Relaxed structures from a DFT study of an Al vacancy near the interface of SiO2 on the polar faces of Al0.25Ga0.75N

They can include metastable forms and reference structures, such as a clean host or a free molecule. Learned potentials proposed many of the starting structures, and made any amorphous part.

A periodic cell (Al19Ga59H6N75O73Si33, charge +3), relaxed in r2SCAN:
265
Lattice="11.4786 0 0 -0.4415 11.4701 0 0.8757 -0.6175 24.9292" pbc="T T T"
N 2.302 8.819 0.417
N 8.5 7.158 0.476
N 4.63 11.046 0.565
N 9.413 4.138 0.668
N 6.25 4.88 0.723
N 3.302 5.695 0.694
N 0.164 6.425 0.68
N 5.426 7.917 0.655
N 1.886 0.397 0.845
N 7.236 1.892 0.843
N 1.039 3.376 0.834
N 10.758 9.541 0.829
N 7.792 10.307 0.83
N 10.383 1.114 0.916
N 4.137 2.677 0.921
Ga 8.044 5.388 1.23
Ga 1.922 7.013 1.231
Ga 10.3 7.693 1.207
Ga 4.096 9.281 1.179
Ga 6.803 0.072 1.317
Ga 3.748 0.83 1.28
Ga 11.162 4.682 1.321
Al 5.025 6.16 1.345
Ga 7.225 8.498 1.276
Al 1.054 10.048 1.252
Al 0.604 1.639 1.438
Ga 9.025 2.375 1.386
Ga 2.791 3.955 1.402
Al 9.495 10.835 1.414
Ga 5.915 3.152 1.466
N 8.049 5.431 3.221
N 5.015 6.203 3.248
N 1.976 6.998 3.225
N 10.287 7.708 3.199
N 7.171 8.471 3.235
N 4.111 9.217 3.19
N 1.103 9.974 3.179
N 6.785 0.082 3.271
N 3.728 0.846 3.261
N 0.633 1.629 3.311
N 8.987 2.39 3.339
N 2.816 3.979 3.34
N 11.18 4.677 3.277
N 9.458 10.784 3.296
N 5.917 3.188 3.384
Al 5.429 7.976 3.812
Al 2.384 8.746 3.836
Ga 10.792 9.487 3.842
Ga 1.959 0.311 3.857
Ga 10.335 1.109 3.915
Ga 7.219 1.862 3.944
Ga 4.131 2.64 3.921
Ga 1.042 3.42 3.926
Ga 9.402 4.194 3.905
Al 6.33 4.96 3.88
Al 3.266 5.735 3.866
Ga 0.174 6.47 3.853
Ga 8.527 7.205 3.853
Ga 7.67 10.267 3.87
Ga 4.584 11.015 3.868
N 5.419 8.016 5.738
N 1.949 0.327 5.818
N 6.345 4.955 5.778
N 3.229 5.746 5.77
N 8.538 7.224 5.819
N 2.398 8.728 5.765
N 10.78 9.502 5.811
N 7.632 10.315 5.836
N 4.613 11.021 5.836
N 10.33 1.101 5.862
N 7.206 1.835 5.891
N 4.125 2.643 5.873
N 1.006 3.43 5.869
N 9.451 4.2 5.866
N 0.191 6.443 5.853
Ga 8.992 2.386 6.445
Ga 2.794 3.955 6.431
Al 11.193 4.68 6.429
Ga 5.014 6.233 6.442
Al 1.944 6.981 6.385
Ga 10.306 7.733 6.436
Ga 7.177 8.503 6.416
Al 4.137 9.265 6.375
Ga 1.071 10.016 6.433
Ga 9.433 10.771 6.428
Al 6.771 0.084 6.456
Ga 3.714 0.831 6.461
Ga 0.629 1.61 6.46
Ga 5.908 3.18 6.465
Ga 8.084 5.446 6.484
N 4.045 9.396 8.232
N 11.196 4.649 8.332
N 5.027 5.997 8.347
N 1.961 6.96 8.308
N 7.348 8.541 8.313
N 6.78 0.102 8.371
N 3.682 0.886 8.43
N 0.662 1.562 8.419
N 8.998 2.376 8.382
N 5.887 3.199 8.434
N 2.808 3.899 8.381
N 10.291 7.755 8.436
N 1.068 10.077 8.426
N 9.46 10.769 8.389
N 8.046 5.421 8.467
Al 4.132 2.672 8.935
Ga 0.174 6.437 8.866
Ga 2.43 8.748 8.934
Al 1.974 0.353 9.048
Ga 10.327 1.097 8.987
Ga 7.231 1.889 9.022
Ga 1.047 3.373 9.026
Ga 9.432 4.153 9
Ga 3.301 5.679 9.022
Ga 10.792 9.544 9.038
Ga 7.657 10.276 9.011
Ga 4.59 11.024 9.037
Al 6.334 4.926 9.127
Ga 8.471 7.212 9.053
N 4.091 2.719 10.782
N 0.214 6.486 10.823
N 10.314 1.093 10.901
N 9.439 4.112 10.946
N 2.412 8.697 10.873
N 7.703 10.26 10.928
N 1.987 0.374 11.004
N 7.272 1.903 10.979
N 0.997 3.316 10.991
N 3.241 5.713 11.018
N 4.544 11.011 11.026
N 6.305 4.928 11.102
N 8.516 7.221 11.057
Al 1.944 6.966 11.171
N 10.841 9.541 11.187
Ga 10.33 7.71 11.33
Ga 6.796 0.098 11.528
Ga 3.804 0.985 11.486
Ga 11.216 4.67 11.486
Al 0.566 1.538 11.576
Al 9.033 2.352 11.558
Ga 5.825 3.06 11.587
Ga 8.128 5.375 11.558
Ga 1.232 10.044 11.637
Ga 9.419 10.825 11.61
Ga 2.774 3.89 11.657
N 5.348 8.095 11.745
Ga 7.202 8.56 11.785
Al 3.962 9.351 11.781
Ga 4.976 6.213 11.894
O 5.121 2.001 13.048
O 2.628 9.774 13.145
O 11.746 1.042 13.217
H 2.77 3.807 13.182
O 11.216 5.413 13.155
O 6.959 -0.153 13.285
O 9.345 2.23 13.259
O 8.583 5.262 13.434
O 7.802 8.927 13.494
O 5.011 5.899 13.721
O 9.119 11.127 13.74
Si 10.323 1.17 13.981
H 7.874 5.475 14.085
Si 7.57 10.414 14.079
Si 10.098 5.33 14.263
O 3.319 7.701 14.581
Si 5.231 2.289 14.661
Si 3.003 9.279 14.714
O 6.417 3.428 14.818
O 4.387 10.064 14.914
Si 4.131 6.35 15.011
O 3.763 2.758 15.15
O 9.965 6.691 15.121
O 10.249 4.099 15.242
O 2.952 5.258 15.282
O 10.609 1.538 15.523
O 5.646 1.025 15.558
O 6.938 10.466 15.573
O 1.184 3.247 15.722
O 7.727 5.605 15.816
O 1.873 9.515 15.836
Si 2.717 3.762 15.866
Si 5.387 10.92 15.863
Si 11.104 2.997 16.07
Si 7.105 4.069 16.144
Si 8.876 6.74 16.326
O 5.024 6.592 16.379
O 8.566 8.314 16.583
O 10.888 9.648 16.638
O 8.185 3.067 16.781
O 5.926 4.295 17.213
Si 0.935 9.389 17.176
O 3.034 3.797 17.424
Si 9.452 9.438 17.388
O 4.902 10.576 17.353
O 10.648 3.132 17.619
Si 5.567 5.796 17.725
O 9.439 6.162 17.716
O 8.61 10.798 17.654
O 1.04 7.925 17.903
Si 9.098 3.006 18.141
O 1.394 10.534 18.244
O 6.93 6.318 18.482
Si 3.126 4.629 18.79
O 4.385 5.662 18.797
Si 5.368 -0.412 18.9
O 8.92 1.623 18.921
O 9.87 8.941 18.872
Si 8.468 0.081 18.995
O 1.815 5.555 18.964
Si 8.429 5.808 18.952
O 4.46 0.926 19.076
O 8.583 4.201 19.119
O 6.887 0.017 19.166
Si 1.378 7.081 19.273
Si 1.658 -0.357 19.766
O 4.456 9.781 19.804
O 2.068 1.197 19.938
O 3.367 3.455 19.855
O 2.611 7.844 19.986
Si 3.55 1.865 20.057
Si 9.938 9.867 20.218
O 11.167 10.904 20.209
O 8.911 6.551 20.287
O 11.584 6.91 20.278
O 8.627 10.793 20.297
Si 3.265 9.136 20.704
O 2.136 10.292 20.812
Si 10.203 7.152 21.068
O 10.053 8.74 21.351
O 4.303 1.855 21.486
O 5.881 -0.23 22.054
O 3.646 8.687 22.23
Si 5.233 1.147 22.559
O 10.127 6.455 22.562
O 6.144 8.618 23.121
O 5.365 4.157 23.198
O 1.572 7.281 23.205
O 6.417 1.96 23.333
O 11.503 4.239 23.259
O 2.762 4.663 23.322
O 10.191 1.886 23.379
O 8.81 4.098 23.351
O 7.41 6.221 23.376
O 1.565 0.874 23.483
O 4.704 6.567 23.492
Si 2.692 8.369 23.523
Ga 6.029 10.348 23.515
O 8.212 -0.576 23.56
Ga 1.199 5.546 23.644
O 8.716 8.308 23.563
O 10.351 10.328 23.616
O 4.156 0.571 23.696
Ga 7.054 3.762 23.703
Si 8.969 6.723 23.664
O 1.967 9.836 23.667
Ga 11.297 0.574 23.848
Si 10.228 3.436 23.776
Si 4.206 5.048 23.824
Si 6.162 7.216 23.804
Si 2.716 -0.085 24.012
Si 8.874 9.837 23.986
H 8.099 1.246 24.746
H 1.939 2.748 24.737
H 11.577 9.018 24.736
H 5.102 2.107 24.837

A periodic cell (Al19Ga59H6N75O73Si33, charge +2, net moment 1 μB), relaxed in r2SCAN:
265
Lattice="11.4786 0 0 -0.4415 11.4701 0 0.8757 -0.6175 24.9292" pbc="T T T"
N 2.355 8.813 0.45
N 8.521 7.166 0.512
N 4.661 11.047 0.581
N 9.457 4.142 0.668
N 3.35 5.7 0.729
N 0.2 6.427 0.686
N 5.456 7.926 0.7
N 1.927 0.417 0.848
N 7.276 1.901 0.844
N 1.084 3.383 0.829
N 6.278 4.891 0.758
N 10.797 9.545 0.812
N 10.427 1.121 0.905
N 4.181 2.683 0.927
N 7.828 10.307 0.86
Ga 8.08 5.383 1.23
Ga 1.962 7.009 1.233
Ga 10.34 7.699 1.202
Ga 4.143 9.287 1.216
Al 1.095 10.061 1.217
Ga 6.837 0.082 1.306
Ga 3.789 0.84 1.275
Ga 11.205 4.684 1.317
Ga 7.244 8.503 1.333
Al 0.642 1.65 1.433
Ga 9.069 2.378 1.376
Ga 2.836 3.955 1.405
Al 5.068 6.178 1.399
Al 9.543 10.844 1.404
Ga 5.955 3.155 1.474
N 1.154 9.988 3.149
N 8.107 5.433 3.222
N 2.028 6.995 3.222
N 10.348 7.717 3.189
N 6.837 0.087 3.267
N 3.78 0.853 3.264
N 0.689 1.644 3.305
N 9.042 2.397 3.33
N 2.868 3.982 3.348
N 11.237 4.679 3.273
N 5.07 6.232 3.329
N 7.2 8.475 3.308
N 4.171 9.214 3.268
N 9.523 10.793 3.284
N 5.965 3.187 3.393
Ga 2.007 0.319 3.833
Ga 0.228 6.471 3.841
Ga 8.597 7.203 3.844
Al 2.421 8.753 3.796
Ga 10.852 9.496 3.827
Ga 10.393 1.118 3.899
Ga 7.278 1.865 3.926
Ga 4.181 2.646 3.921
Ga 1.094 3.428 3.928
Ga 9.462 4.199 3.897
Al 6.399 4.954 3.875
Al 3.308 5.736 3.871
Ga 7.737 10.288 3.855
Ga 4.633 11.013 3.859
Al 5.47 8.003 4.011
N 2.188 8.661 5.691
N 2.005 0.343 5.799
N 6.447 4.907 5.772
N 3.283 5.729 5.788
N 0.267 6.424 5.837
N 8.677 7.204 5.796
N 10.853 9.509 5.795
N 7.743 10.332 5.818
N 4.749 11.28 5.786
N 10.407 1.116 5.85
N 7.297 1.842 5.874
N 4.184 2.667 5.889
N 1.069 3.438 5.883
N 9.531 4.21 5.858
N 5.561 7.963 5.996
Ga 9.077 2.407 6.425
Al 11.256 4.691 6.442
Ga 5.088 6.11 6.364
Al 1.987 6.933 6.418
Ga 10.422 7.729 6.441
Ga 7.41 8.52 6.358
Ga 9.532 10.791 6.428
Al 6.928 0.101 6.462
Ga 3.73 0.865 6.465
Ga 0.693 1.621 6.452
Ga 5.995 3.153 6.455
Ga 2.838 3.95 6.45
Ga 8.174 5.455 6.484
Ga 1.113 10.069 6.461
Al 5.469 8.084 8.052
N 6.884 0.123 8.347
N 11.267 4.684 8.348
N 2.019 6.99 8.323
N 7.276 8.512 8.33
N 3.739 0.899 8.416
N 0.745 1.58 8.418
N 9.071 2.406 8.353
N 5.955 3.234 8.427
N 2.88 3.947 8.444
N 5.135 6.234 8.387
N 10.377 7.766 8.4
N 1.162 10.112 8.419
N 9.532 10.777 8.378
N 8.115 5.459 8.454
Ga 10.394 1.119 8.94
Al 4.215 2.675 8.885
N 4.312 9.223 8.912
Ga 7.315 1.926 9
Ga 1.067 3.384 9.008
Ga 9.492 4.181 9.007
Ga 3.375 5.761 8.963
Ga 0.21 6.476 8.971
Ga 2.424 8.776 8.959
Ga 7.743 10.267 8.975
Ga 4.685 11.137 8.974
Al 2.04 0.37 9.092
Al 6.394 4.983 9.077
Ga 8.581 7.267 9.066
Ga 10.873 9.534 9.059
N 4.181 2.706 10.748
N 10.392 1.156 10.845
N 9.523 4.113 10.925
N 0.285 6.495 10.902
Al 4.266 9.265 10.866
N 7.791 10.289 10.916
N 2.074 0.395 11.049
N 7.353 1.926 10.953
N 8.64 7.256 11.019
N 2.472 8.722 10.961
N 10.931 9.578 11.041
N 4.671 11.097 10.978
N 1.067 3.309 11.061
N 6.384 4.929 11.087
N 3.307 5.751 11.085
Ga 2.832 3.91 11.216
Al 1.974 7.018 11.316
Ga 9.56 10.847 11.396
Ga 6.907 0.123 11.536
Ga 3.886 0.967 11.542
Ga 5.926 3.059 11.541
N 5.542 8.024 11.514
Al 0.611 1.492 11.633
Al 9.107 2.374 11.566
Ga 11.257 4.707 11.56
Ga 8.258 5.427 11.615
Ga 10.436 7.768 11.738
Ga 5.088 6.17 11.792
Ga 7.43 8.567 11.774
Ga 1.241 10.053 11.763
O 5.056 2.057 13.004
O 11.645 0.818 13.187
O 6.976 0.024 13.305
O 9.338 2.089 13.251
O 11.348 5.139 13.306
H 10.539 7.857 13.26
O 8.633 5.257 13.365
O 7.508 8.965 13.543
O 1.735 9.723 13.48
O 5.009 5.939 13.788
Si 10.262 1.022 14.043
H 5.601 5.202 14.073
O 8.998 11.047 14.085
Si 10.016 5.25 14.206
Si 7.421 10.465 14.158
O 3.385 7.829 14.419
Si 5.072 2.389 14.612
Si 2.719 9.339 14.677
O 3.997 10.347 14.697
O 6.209 3.605 14.751
O 3.569 2.94 14.923
Si 3.993 6.502 15.09
O 10.036 4.019 15.238
O 2.82 5.397 15.204
O 10.014 6.571 15.169
O 10.664 1.508 15.527
O 5.433 1.155 15.558
O 6.581 10.463 15.562
O 1.049 3.389 15.746
Si 2.575 3.887 15.806
Si 5.053 11 15.759
O 7.637 5.663 15.862
Si 10.973 3.012 16.055
Si 7.028 4.154 16.09
O 1.976 9.286 16.096
Si 8.867 6.71 16.286
O 4.884 6.66 16.436
O 8.568 8.303 16.495
O 10.914 9.602 16.638
O 8.011 3.037 16.69
O 5.832 4.349 17.163
O 4.515 10.6 17.222
O 3.027 3.887 17.326
Si 0.9 9.299 17.295
Si 9.445 9.414 17.314
O 8.602 10.786 17.52
O 10.48 3.093 17.604
O 9.355 6.185 17.737
Si 5.485 5.815 17.759
O 0.921 7.843 18.028
Si 8.914 2.971 18.064
O 1.314 10.468 18.355
O 6.828 6.347 18.52
Si 8.347 0.004 18.841
O 8.668 1.581 18.816
Si 3.062 4.587 18.776
O 4.307 5.636 18.829
O 9.805 8.939 18.826
Si 4.763 10.968 18.785
O 6.775 -0.228 18.904
Si 8.333 5.796 18.937
O 8.408 4.175 19.036
O 1.73 5.465 19.009
O 4.416 0.884 19.091
Si 1.3 6.989 19.36
O 4.303 9.708 19.714
O 3.285 3.359 19.77
Si 1.577 -0.432 19.876
O 2.057 1.099 20.079
Si 3.53 1.802 20.101
O 2.556 7.722 20.059
Si 9.825 9.848 20.181
O 8.513 10.778 20.177
O 8.835 6.464 20.306
O 11.067 10.873 20.285
O 11.511 6.84 20.363
Si 3.199 9.054 20.714
O 2.027 10.156 20.894
Si 10.103 7.113 21.085
O 9.894 8.705 21.306
O 4.36 1.891 21.483
O 5.846 -0.256 22.034
O 3.68 8.644 22.218
Si 5.291 1.152 22.557
O 10.082 6.448 22.586
O 5.392 4.182 23.219
O 11.515 4.266 23.249
O 1.61 7.288 23.239
O 6.161 8.622 23.158
O 6.48 1.93 23.349
O 10.241 1.895 23.369
O 8.817 4.089 23.393
O 2.795 4.665 23.362
O 7.407 6.226 23.421
O 1.596 0.84 23.457
Si 2.765 8.344 23.541
Ga 6.048 10.365 23.484
O 8.234 -0.577 23.588
O 4.694 6.602 23.552
O 8.722 8.308 23.606
O 10.368 10.319 23.62
O 4.188 0.618 23.706
Ga 7.055 3.71 23.713
Ga 1.231 5.549 23.654
Si 8.957 6.725 23.711
O 2.066 9.825 23.713
Ga 11.329 0.567 23.843
Si 10.254 3.443 23.775
Si 6.169 7.226 23.846
Si 4.246 5.056 23.85
Si 2.769 -0.076 24.012
Si 8.895 9.835 24.01
H 8.118 1.261 24.747
H 1.993 2.763 24.732
H 11.609 9.015 24.72
H 5.154 2.111 24.842

A periodic cell (Al19Ga59H6N75O73Si33, charge +1), relaxed in r2SCAN:
265
Lattice="11.4786 0 0 -0.4415 11.4701 0 0.8757 -0.6175 24.9292" pbc="T T T"
N 2.304 8.837 0.436
N 8.502 7.172 0.485
N 4.634 11.062 0.577
N 9.413 4.152 0.684
N 3.302 5.718 0.736
N 0.158 6.444 0.698
N 5.429 7.928 0.69
N 1.037 3.393 0.842
N 6.247 4.895 0.764
N 10.761 9.561 0.836
N 7.797 10.325 0.835
N 1.886 0.417 0.857
N 10.383 1.132 0.922
N 7.237 1.902 0.857
N 4.14 2.696 0.94
Ga 8.045 5.405 1.237
Ga 1.916 7.037 1.242
Ga 10.298 7.714 1.222
Ga 4.098 9.304 1.192
Ga 6.804 0.083 1.331
Ga 3.75 0.847 1.287
Ga 11.161 4.698 1.332
Ga 7.236 8.518 1.281
Al 1.057 10.069 1.263
Al 0.601 1.654 1.449
Ga 9.024 2.388 1.398
Ga 2.789 3.965 1.409
Al 5.028 6.177 1.377
Al 9.497 10.856 1.425
Ga 5.917 3.158 1.483
N 8.057 5.459 3.238
N 1.967 7.025 3.233
N 10.281 7.731 3.209
N 7.184 8.498 3.236
N 4.114 9.241 3.206
N 1.11 9.994 3.184
N 6.789 0.094 3.289
N 3.731 0.866 3.27
N 0.637 1.649 3.317
N 8.983 2.412 3.349
N 2.812 3.992 3.349
N 11.18 4.695 3.285
N 5.017 6.235 3.319
N 9.461 10.804 3.302
N 5.918 3.198 3.403
Al 3.226 5.749 3.843
Al 5.456 8.049 3.819
Ga 1.96 0.332 3.871
Ga 10.336 1.131 3.921
Ga 4.128 2.653 3.936
Ga 1.035 3.435 3.941
Ga 9.407 4.213 3.92
Al 6.357 4.954 3.866
Ga 0.164 6.491 3.862
Ga 8.526 7.238 3.884
Al 2.385 8.771 3.858
Ga 10.798 9.512 3.853
Ga 7.681 10.286 3.896
Ga 4.581 11.041 3.896
Ga 7.223 1.871 3.962
N 1.952 0.346 5.823
N 6.347 4.968 5.799
N 3.214 5.761 5.777
N 0.196 6.46 5.845
N 5.471 8.083 5.777
N 2.409 8.738 5.775
N 10.793 9.525 5.804
N 10.33 1.131 5.86
N 7.196 1.851 5.909
N 4.124 2.662 5.887
N 1.005 3.455 5.881
N 9.444 4.23 5.879
N 8.537 7.262 5.851
N 7.646 10.335 5.855
N 4.611 11.029 5.854
Ga 5.012 6.276 6.043
Ga 2.788 3.954 6.448
Al 11.192 4.71 6.449
Al 1.926 7.011 6.407
Al 4.131 9.287 6.44
Ga 9.457 10.798 6.439
Al 6.768 0.089 6.472
Ga 3.712 0.84 6.492
Ga 0.629 1.623 6.47
Ga 8.989 2.405 6.456
Ga 5.9 3.183 6.493
Ga 8.097 5.487 6.511
Ga 10.326 7.761 6.451
Ga 1.076 10.034 6.465
Ga 7.252 8.56 6.577
N 11.191 4.684 8.339
N 1.933 6.969 8.313
N 4.074 9.311 8.281
N 6.767 0.066 8.37
N 3.684 0.905 8.445
N 0.65 1.574 8.417
N 8.974 2.4 8.379
N 2.824 3.926 8.393
N 10.29 7.788 8.403
N 1.065 10.091 8.431
N 9.447 10.774 8.374
N 5.872 3.246 8.46
N 8.014 5.494 8.474
N 5.112 6.449 8.745
Ga 7.669 10.199 8.944
Ga 10.304 1.099 8.985
Ga 7.223 1.857 9.035
Al 4.122 2.671 8.975
Ga 1.007 3.369 9.046
Ga 9.439 4.174 9.025
Ga 0.106 6.482 8.97
N 5.436 7.518 9.03
Ga 2.411 8.77 8.966
Ga 4.558 10.982 9.041
Al 1.968 0.362 9.055
Ga 8.515 7.313 9.087
Ga 10.791 9.561 9.091
Ga 3.014 5.635 9.156
Al 6.478 4.808 9.289
N 4.077 2.731 10.808
N 10.281 1.105 10.887
N 9.421 4.111 10.93
N 0.147 6.498 10.884
N 2.355 8.684 10.899
N 7.659 10.226 10.865
N 1.978 0.389 11.003
N 7.242 1.896 10.978
N 0.98 3.311 10.982
N 8.491 7.265 11.018
N 4.512 11.001 11.026
N 3.174 5.72 11.068
N 10.817 9.586 11.088
N 6.31 4.918 11.167
Al 1.851 6.979 11.312
Ga 6.776 0.066 11.494
Ga 3.793 0.981 11.51
Ga 11.191 4.677 11.544
Ga 9.391 10.81 11.549
Al 0.538 1.536 11.566
Al 9.009 2.364 11.563
Ga 5.809 3.048 11.646
Ga 1.177 10.056 11.62
Ga 2.731 3.864 11.706
Ga 8.176 5.431 11.687
Ga 10.295 7.765 11.745
N 5.295 8.066 11.659
Ga 7.143 8.521 11.766
Al 3.943 9.316 11.757
Ga 4.968 6.228 11.972
O 5.064 1.963 13.056
O 11.726 1.02 13.2
H 2.735 3.772 13.222
O 2.61 9.777 13.15
O 6.963 -0.118 13.258
O 9.31 2.178 13.252
O 11.426 5.152 13.275
H 10.498 7.825 13.26
O 8.742 5.302 13.381
O 7.71 8.924 13.472
O 4.886 5.783 13.742
O 9.107 11.083 13.71
Si 10.299 1.125 13.963
Si 7.544 10.407 14.048
Si 10.123 5.256 14.215
O 3.273 7.666 14.556
Si 5.205 2.278 14.668
Si 2.995 9.253 14.696
O 6.419 3.381 14.767
O 4.397 10.007 14.91
Si 4.067 6.311 15.028
O 3.746 2.773 15.155
O 10.176 4.009 15.232
O 10.123 6.561 15.204
O 2.877 5.255 15.384
O 10.59 1.462 15.512
O 5.583 0.997 15.558
O 6.927 10.484 15.554
O 1.148 3.183 15.728
Si 2.665 3.729 15.888
O 7.757 5.594 15.877
O 1.9 9.498 15.855
Si 5.37 10.898 15.851
Si 11.054 2.945 16.044
Si 7.125 4.08 16.063
Si 8.949 6.668 16.3
O 4.987 6.603 16.372
O 8.632 8.263 16.532
O 10.919 9.649 16.657
O 8.131 3.023 16.758
O 5.903 4.284 17.113
Si 0.961 9.373 17.187
O 4.888 10.556 17.345
Si 9.469 9.389 17.363
O 2.975 3.698 17.452
O 10.608 3.064 17.606
O 8.608 10.74 17.64
Si 5.561 5.763 17.678
O 9.45 6.165 17.757
O 1.056 7.912 17.927
Si 9.051 2.967 18.104
O 1.431 10.517 18.257
O 6.898 6.274 18.494
Si 3.115 4.578 18.782
O 4.374 5.602 18.751
Si 5.36 -0.459 18.898
O 8.865 1.584 18.894
Si 8.407 5.776 18.937
O 9.874 8.903 18.86
Si 8.461 0.032 18.971
O 1.81 5.516 18.971
O 4.473 0.89 19.106
O 8.555 4.164 19.095
O 6.886 -0.073 19.173
Si 1.373 7.041 19.282
Si 1.675 -0.386 19.779
O 4.432 9.726 19.783
O 3.369 3.429 19.875
O 2.096 1.16 19.991
O 2.603 7.787 20.022
Si 3.577 1.843 20.09
Si 9.944 9.835 20.196
O 11.176 10.871 20.197
O 8.884 6.502 20.297
O 11.569 6.868 20.279
O 8.642 10.77 20.281
Si 3.261 9.092 20.711
O 2.127 10.24 20.829
Si 10.18 7.119 21.054
O 10.044 8.71 21.335
O 4.354 1.875 21.504
O 5.811 -0.267 22.07
O 3.653 8.654 22.238
Si 5.27 1.145 22.585
O 10.111 6.445 22.563
O 1.555 7.311 23.239
O 6.158 8.627 23.162
O 5.35 4.159 23.256
O 11.492 4.262 23.279
O 6.467 1.922 23.37
O 10.199 1.905 23.385
O 8.788 4.102 23.396
O 2.757 4.696 23.365
O 7.406 6.241 23.399
O 1.565 0.885 23.489
O 4.692 6.594 23.54
Si 2.701 8.38 23.536
Ga 6.038 10.368 23.508
O 8.222 -0.566 23.561
O 8.739 8.32 23.575
O 10.36 10.341 23.613
O 4.154 0.634 23.734
Ga 7.029 3.705 23.719
Ga 1.189 5.571 23.663
Si 8.965 6.733 23.671
O 2.005 9.861 23.674
Si 10.219 3.451 23.792
Si 6.159 7.225 23.835
Ga 11.298 0.588 23.861
Si 4.211 5.066 23.854
Si 2.73 -0.056 24.022
Si 8.884 9.852 23.987
H 1.938 2.765 24.745
H 11.579 9.036 24.744
H 8.08 1.257 24.76
H 5.109 2.125 24.855
